{"compound": "ZrSnSi2O8", "space_group": "Immm", "system": "-1.5% biaxial strain in the (001) plane", "method": "PBEsol", "mean electron effective mass [electron masses]": 0.39}
{"compound": "hexagonal lanthanum oxysulfide", "system": "+2.4% strain along the [0001] axis, no transverse cell relaxation", "method": "PBEsol", "remark": "doubtful", "mean electron effective mass [electron masses]": 0.94}
{"compound": "ordered Mg0.6Zn0.4O", "space_group": "R-3m", "method": "PBE+U", "mean electron effective mass [electron masses]": 0.31}
{"compound": "Ga6 In2 Se5 Te3", "space_group": "P3m1", "system": "under 1 GPa pressure", "method": "PBE+D3(BJ)", "mean electron effective mass [electron masses]": 0.07}
{"compound": "Bi2InSbS6", "system": "sheet", "method": "r2SCAN", "mean electron effective mass [electron masses]": 0.27}
{"compound": "Cd1 O2 Sn1", "space_group": "P4/nmm", "system": "under 1.5 GPa pressure", "method": "r2SCAN+rVV10", "mean electron effective mass [electron masses]": 0.47}
{"compound": "Pb3O4 (red lead)", "space_group": "P4_2/mbc", "system": "+2% strain along the [100] axis, no transverse cell relaxation", "method": "PBEsol", "mean electron effective mass [electron masses]": 0.38}
{"compound": "ordered Sc0.5In0.5N", "space_group": "P4/mmm", "system": "-0.75% uniaxial strain parallel to [001]", "method": "PBEsol", "mean electron effective mass [electron masses]": 0.12}
{"compound": "cubic diamond (carbon)", "system": "under 4 GPa pressure", "measured": "C (diamond, Fd-3m) at ambient pressure: electron mass = 0.386 m_e (single crystal, conductivity, time-resolved cyclotron resonance)", "method": "PBEsol", "mean electron effective mass [electron masses]": 0.39}
{"compound": "S4 Sn1 Ti1", "space_group": "P-3m1", "system": "(0001) plane strained biaxially by +1.6%", "method": "TPSS", "remark": "doubtful: the gap is so narrow that the bands may be inverted", "mean electron effective mass [electron masses]": 0.73}
{"compound": "Hf1 O4 Sn1", "space_group": "I4_1/a", "system": "under 12 GPa pressure", "method": "optB86b-vdW", "mean electron effective mass [electron masses]": 0.41}
{"compound": "PbZrO3 (lead zirconate)", "space_group": "Amm2", "system": "(001) plane strained biaxially by +0.8%", "method": "PBEsol", "mean electron effective mass [electron masses]": 0.34}
{"compound": "HfGeO4", "space_group": "I41/a", "system": "+6.75% shear strain between [100] and [001]", "method": "PBEsol", "remark": "doubtful", "mean electron effective mass [electron masses]": 0.73}
{"compound": "Be1 S4 Zn3", "space_group": "P3m1", "method": "PBEsol+D3", "mean electron effective mass [electron masses]": 0.20}
{"compound": "delafossite CuTaN2", "space_group": "R-3m", "system": "-2% uniaxial strain along [1-100]", "method": "r2SCAN", "remark": "doubtful", "mean electron effective mass [electron masses]": 0.33}
{"compound": "As1 Bi1 Se2 Te1", "space_group": "R3m", "method": "PBE+D3(BJ)", "remark": "doubtful: the gap is so narrow that the bands may be inverted", "mean electron effective mass [electron masses]": 0.14}
{"compound": "SrAl2HfO6", "space_group": "P4/mmm", "system": "at 6 GPa", "method": "PBEsol", "mean electron effective mass [electron masses]": 0.55}
{"compound": "alpha-potassium borohydride", "space_group": "F-43m", "method": "PBE", "mean electron effective mass [electron masses]": 0.69}
{"compound": "CdMg3Sn2O8", "space_group": "Imm2", "system": "+1.5% shear strain between [010] and [100]", "method": "PBEsol", "mean electron effective mass [electron masses]": 0.26}
{"compound": "ordered Ge0.25Si0.75O2", "space_group": "P2/m", "system": "(001) plane strained biaxially by -1%", "method": "LDA", "mean electron effective mass [electron masses]": 0.48}
{"compound": "Ba1 Cd1 O8 W2", "space_group": "I-4", "method": "PBEsol", "mean electron effective mass [electron masses]": 0.82}
{"compound": "Ge1 N2 O1 Si1", "space_group": "Cc", "method": "GLLB-SC", "mean electron effective mass [electron masses]": 0.44}
{"compound": "H2 O4 Se1", "space_group": "P2_12_12_1", "system": "-0.5% uniaxial strain parallel to [010]", "method": "r2SCAN+rVV10", "mean electron effective mass [electron masses]": 0.61}
{"compound": "rhombohedral lanthanum aluminate", "space_group": "R-3c", "method": "r2SCAN", "mean electron effective mass [electron masses]": 0.71}
{"compound": "hexagonal chromium disilicide", "system": "-2.4% uniaxial strain parallel to [0001]", "measured": "unstrained CrSi2 (C40, P6222): electron mass = 12 m_e (density-of-states)", "method": "PBEsol", "mean electron effective mass [electron masses]": 0.83}
{"compound": "ordered WS1.2Se0.8", "space_group": "Cm", "system": "(001) plane strained biaxially by -1.6%", "method": "r2SCAN+D3(BJ)", "remark": "doubtful", "mean electron effective mass [electron masses]": 0.54}
{"compound": "O5 Si1 W1", "space_group": "I4mm", "method": "PBEsol", "remark": "doubtful", "mean electron effective mass [electron masses]": 1.08}
{"compound": "LaTaO4", "space_group": "Cmc21", "system": "+1.5% biaxial strain in the (001) plane", "method": "PBE", "mean electron effective mass [electron masses]": 1.04}
{"compound": "Ba4Ti3O10", "space_group": "Cmce", "system": "-2.4% uniaxial strain along [010]", "method": "PBEsol", "mean electron effective mass [electron masses]": 0.62}
{"compound": "O6 Sr2 Ti1 Zr1", "space_group": "P4/mmm", "method": "r2SCAN", "remark": "doubtful", "mean electron effective mass [electron masses]": 0.74}
{"compound": "In2 N5 Sc2 Y1", "space_group": "Immm", "system": "(001) plane strained biaxially by +1.6%", "method": "r2SCAN", "mean electron effective mass [electron masses]": 0.19}
{"compound": "BiIn2GaSe6", "space_group": "R3", "system": "+5.4% shear strain between [11-20] and [0001]", "method": "PBEsol", "mean electron effective mass [electron masses]": 0.23}